Calculated properties

| Compound | Space group | System | Method | Remark | Result |
|---|---|---|---|---|---|
| aqueous cleavage of the Si-Si bond of SiH(OSiH3)(SiH3)-SiH3 (a cluster model of silicon's native oxide) by water | - | 3 further explicit waters, in pure water, associative path | LC-ωPBE-D3(BJ)/SMD//B3LYP-D4 | this method missed its lab check | Gibbs free energy of the reactant complex relative to the separated reactants at 25 °C 24.9 kJ/mol; ΔG_TS1 relative to the sum of the isolated reactants (Si–O bond making, T = 25 °C) 89.2 kJ/mol; Gibbs free energy at 25 °C of adduct intermediate Int1 referenced to the infinitely separated reactants 84.1 kJ/mol; free energy of intermediate 2 (an adduct) with respect to the isolated reactants at 25 °C 88.1 kJ/mol; Gibbs energy of the third transition state relative to the separated reactants (Si-Si breaks and 2 H transfers, 25 °C) 120.0 kJ/mol; ΔG(separated reactants → product complex) at 25 °C -69.0 kJ/mol |
| gas-phase reaction NH2Cl⁻ (weakly bound complex) → NHCl⁻ + H | - | - | ωB97M-V//ωB97X-D3(BJ) | not checked against measurements | 0 K dissociation energy 4.08 eV |
| fluorine incorporated in place of oxygen in an amorphous oxide of In, Ga and Zn in the atomic ratio 1:3:2 | - | mean over sites | hybrid DFT (HSE06) | a learned potential made the glass; not checked against measurements; some of its traps are shallow in r2SCAN, and may ionise in a larger cell | Ec − ε(+1/-1) -0.32 eV |
| free-standing Hf0.5Zr0.5O2 slab (parent phase: monoclinic P21/c, orientation: (001), cation layers: 6) | - | Hf and Zr in alternate planes, with 2 × (O replaced by 2 F) on each face per 27 Å² cell | r2SCAN on r2SCAN+rVV10 geometries | not checked against measurements | specific surface energy (mean of both faces, relative to the crystal and free HF and H2O at 0 K) -1.1 J m⁻²; relative energy ΔE with the bulk m-phase (P21/c) and isolated HF and H2O at 0 K as reference states -303.5 meV per cation; energy of the parent bulk crystal relative to the bulk monoclinic (P21/c) phase 0.3 meV per cation; ΔE_rxn per O exchanged for 2 F (clean-slab reference, HF consumed, H2O formed, negative if favored) -2.298 eV; vacuum-level difference ΔE_vac between the two sides (absolute value) 0.02 eV |
| Si dangling bond (backed by two O and one Si) with added Cl near the interface of SiO2 on Si0.75Ge0.25(110) strained to Si | - | 1.4 Å into the amorphous SiO2 from interface 1 | hybrid DFT (HSE06) | one site in one model; the site was built around H, so may be tight; a lower structure may be missing; not checked against measurements | energy gain on capture of a free Cl atom (positive if bound) without change of the charge state 0 4.04 eV; binding energy with respect to free atomic chlorine (positive if favorable) for a Fermi level at the Si0.75Ge0.25 valence band edge 3.69 eV; energy cost of removing the bound Cl as a free atom with EF at mid-gap of Si0.75Ge0.25 4.04 eV; Eb vs. free Cl atom (EF = Ec of Si0.75Ge0.25, > 0 if bound) 4.04 eV |
| α-Ga2O3 | R-3c | interstitial Fe, charge +2, 4 unpaired electrons, no free-carrier scattering, 1e20 defects/cm³ | HSE06 (partly with r2SCAN force constants) + T-matrix and Boltzmann transport | the same calculation in r2SCAN missed its lab check on dopants that give free carriers; the defect's scattering is probably a little low; leaves out scattering by the defect's spin or reorientation | ⟨τph-def⁻¹⟩ at 1.5 THz 7.7 ns⁻¹; ⟨τph-def⁻¹⟩ at 2 THz 29 ns⁻¹; ⟨τph-def⁻¹⟩ at 3 THz 220 ns⁻¹; ⟨τph-def⁻¹⟩ at 4 THz 150 ns⁻¹; ⟨τph-def⁻¹⟩ at 6 THz 150 ns⁻¹; ⟨τph-def⁻¹⟩ at 8 THz 200 ns⁻¹ |
| oxygen vacancy near the a-Al2O3/a-In3GaZn2O8 interface | - | 1.4 Å into the amorphous Al2O3 from interface 2, total charge +2, reaction: H in the O vacancy + H on a nearby anion → the vacancy + H2 | HISS + transition-state theory with a kT/h prefactor | one path at one site in one model; the reactants have a lower arrangement; not checked against measurements | order of magnitude, log10(k/s⁻¹), of the forward rate with zero-point vibrational energy correction at 125 °C -2.9; order of magnitude, log10(k/s⁻¹), of the forward rate with zero-point vibrational energy correction at 400 °C 3.8 |
| thermal ALD of RuSi using RuH2(PF3)4 followed by SiHCl3 and then H2 on Ru/Si-terminated CsCl-type RuSi(110) | - | doses: 10 Pa for 2 s then 100 Pa for 10 s then 100 Pa for 10 s, with 5 s purges | a mean-field microkinetic model on rev-vdW-DF2 (worse than guessing on published processes) | this model missed its lab check; growth from the precursor alone may be false; some by-products' volatility is assumed; the precursor may go on decomposing, so the real window may end far lower; the film may be impure; the window has gaps; a dose's limit may be the assumed depth at some temperatures | lower bound of the atomic layer deposition temperature window, scanned over 50–400 °C 125 °C |
| gas-phase reaction HfMe(OMe)3 → Hf(OMe)3 + Me | - | - | PBE0-D3(BJ) | not checked against measurements | enthalpy of bond dissociation at 298 K 312.5 kJ/mol; ΔS(298 K, 1 bar) for the reaction 186 J/(mol K) |
| N3≡Al• dangling bond near the Si3N4/polar Al0.25Ga0.75N interfaces | - | 0.7 Å into the Al0.25Ga0.75N from interface 1, the metal face, (0001), of Al0.25Ga0.75N against Si3N4, total charge 0, reaction: Al• + H2 → Al-H + H | DFT (r2SCAN) | one path at one site in one model; the H2 is bound to the site; the released atom ends up bonded, not free; only H's modes are counted; not checked against measurements | zero-point energy contribution to the forward reaction barrier for hydrogen (¹H) -0.041 eV; zero-point energy contribution to the forward reaction barrier for deuterium -0.029 eV; ZPVE correction to the reverse reaction barrier with H -0.202 eV; change in reverse barrier height due to zero-point energy, D case -0.143 eV; ΔE_ZPE (reaction, H) 0.161 eV; zero-point energy contribution to ΔE of reaction, with deuterium 0.114 eV |
| bare Cu(111) | - | O atom (bonded to Ru, and to 3 Cu of the surface; one of 3 alike) of intact adsorbed RuO4, coverage 1.14 per nm² | PBEsol ΔSCF on r2SCAN+rVV10 geometries | its lab check passed, but had no case like this | Fermi-referenced O 1s XPS binding energy calibrated to a single measured peak 530.04 eV |
| gaseous Sn(OMe)2 | - | - | ωB97M-V//PBE0-D3(BJ) | - | ground-state spin multiplicity (2S+1) 1 |